First-principles data

[DFT (PBE)] LuRu2B6 [Immm]: formation energy = -0.4 eV/atom
[r2SCAN+rVV10] thallium silver manganese telluride TlAgMn2Te4 [Imma]: formation energy = -0.3 eV/atom